Calculated properties

Within PBEsol, neutral antisite Cu on the In sublattice in orthorhombic Cu3InO2 in Pccm, No. 49 (24-atom supercell, referenced to the pure elements) is found to have a formation enthalpy of 0.87 eV. Within HSE06, a neutral S-site vacancy (site 3 of 4) in rhombohedral Pb5Mg2S4Se3 in R3m, No. 160 (42-atom supercell, referenced to the pure elements) is found to have a formation enthalpy of 2.12 eV.